crystal & space group & system & functional & remark & result & measured \\
\hline
TaWMo2Ge4Si4 & Imm2 & - & PW91 & - & computed energy gap 0.00 eV & - \\
Au3CuSn4 & C2/m & (1 0 0) face, film thickness 10.8 Å & PBEsol & doubtful & N(E) within ~0.2 eV of E_F 0.479 states/eV per atom & - \\
akimotoite (magnesium metasilicate) & - & (11-20) face, film thickness 4.7 Å & r²SCAN & - & E_surf 1.45 J m⁻² & - \\
MgCuO2 & Pmn21 & - & PBEsol & - & N(E) within ~0.2 eV of E_F 0.666 states/eV per atom; degree of spin polarisation around E_F -50.05 %; largest atomic spin magnetic moment 0.473 μ_B & - \\
NiFe & C2/m & (0 0 1) face, film thickness 12.8 Å & vdW-DF-C09 & - & electron work function 3.94 eV & - \\
scandium tantalate & Cmmm & (1 0 0) face, film thickness 6.7 Å & PBEsol & - & computed minimum vertical band gap 2.106 eV & - \\
GaAl3AsSb3 & R3m & (11-20) face, film thickness 8.6 Å & r2SCAN+rVV10 & doubtful: it includes the strain energy of another functional's geometry & E_surf 0.72 J m⁻² & - \\
cochromite (cobalt chromite) & - & V_O[0], 28 atoms per supercell, pure elements as reference & r²SCAN & - & E_form 5.62 eV & - \\
SrHfTaNbO8 & Cm & - & PBE & doubtful: it includes the strain energy of another functional's geometry & enthalpy of formation -3.03 eV atom⁻¹ & - \\
L12 Pd3Sn & Pm-3m & (111) surface, 4.7 Å film & HSE06 & - & electron work function 5.37 eV & - \\
ordered Sn0.5Ge0.5 & Pmma & (0 0 1) face, H-capped slab of thickness 12.3 Å & PBEsol & doubtful & N(E) within ~0.2 eV of E_F 0.049 states/eV per atom & - \\
Si3Ge2Sn & P3m1 & (11-20) surface, 4.1 Å film, hydrogen-capped & LDA & - & CBM depth below vacuum 2.92 eV & - \\
cadmium chloride & R-3m & 2D sheet, 1L nanosheet & PBE+D3(BJ) & - & average nearest-neighbor distance 2.660 Å; separation of the outermost nuclei along the surface normal 2.916 Å; lattice parameter a 3.854 Å & - \\
wurtzite GaAs & P63mc & (11-20) surface, 6.0 Å film & MACE-MPA-0 (machine-learned potential) & - & E_surf 0.51 J m⁻² & GaAs (F-43m): surface energy = 0.73 J/m² (single crystal, (110) face, indentation bend fracture) \\
Ta4NbC5 & - & (100) film, about 9 Å thick ({211} on the underlying cubic axes) & PBE & - & N(E) within ~0.2 eV of E_F 0.308 states/eV per atom & - \\
NbAl12 & Im-3 & (0 0 1) face, film thickness 7.6 Å & PET-OMAD-S (machine-learned potential) & - & E_surf 1.23 J m⁻² & - \\